First-principles data

Rb2AcLaSe4 (P2/m), keeping the K2AcLaSe4 lattice by r2SCAN → lowest Γ-point phonon frequency excluding acoustic modes (imaginary reported as negative) 47.85 1/cm, average electronic part of the relative permittivity 4.711, static refractive index n(0) averaged over directions 2.171
MgZrPbO5 (P-1) by SevenNet-0 (machine-learned potential) → B_0 121 GPa
Al6GaP4As3 (R3m) by r2SCAN+D3(BJ)-ATM → calculated energy band gap 1.40 eV
α-Ti (P63/mmc), +1% uniaxial strain along [11-20], other dimensions held by MEAM (force field) (remark: without LO-TO splitting) → highest Γ-point phonon frequency 253 1/cm
In5AlN3P3 (P3m1) by PET-OMat-S (machine-learned potential) (remark: without LO-TO splitting) → highest Γ-point phonon frequency 665 1/cm
Zr5Zn (P-62m), +0.75% shear strain between [1-100] and [11-20] by LDA → DOS within ~0.2 eV of E_F 1.016 states/eV per atom
ZnHg3Te4 (R3m), keeping the ZnCd3Te4 lattice by r2SCAN → average nearest-neighbor distance ⟨d_NN⟩ 2.766 Å, ⟨d⟩ from the Hg site to its 4 NNs 2.823 Å
Sc2Mn3RuSi4 (C222) by r2SCAN → formation energy -0.66 eV per atom
La2Ru2GeSi (P4mm), pressure: 4 GPa by PBEsol → V/N 20.1 Å3/atom
Bi2OS2 (P4/nmm), -3% biaxial strain in the (110) plane by rVV10 → strain energy E_s 20.55 meV atom⁻¹, ⟨σ_∥⟩ (tension positive) -5.177 GPa
Mg3ZnO4 (C2/m), -1.6% equibiaxial strain in (010) by r2SCAN → V/N 9.1 Å3/atom
CsBeP (P4/nmm) by PBEsol → B_0 11 GPa
ScInGaN3 (P3m1), at 12 GPa by SCAN0 → calculated energy band gap 3.97 eV
BaSrSe2O8 (P-3m1) by MACE-MPA-0 (machine-learned potential) → V/N 19.3 Å3/atom
Mg2ScCu (P4mm) by LDA → formation energy -0.09 eV per atom
BaRaCaSeO6 (F-43m), on the lattice of BaRaCaTeO6 by r2SCAN+D3(BJ) → calculated energy band gap 2.47 eV